Computed values

1. β-Si3N4 (P63/m), As on Si's site, net spin 1 μB at charge -2 and 0 μB at charge -3: DD-r2SCAN + one-dimensional multiphonon theory with HSE06 coupling (remark: it has rearranged away from the named sites; one charge is never the lowest (negative U); other routes probably dominate; the repulsion is overstated; such values missed their lab check badly, and real capture can be far faster) direct nonradiative multiphonon electron capture cross section at T = 300 K, initial charge state -2 6.4e-22 cm²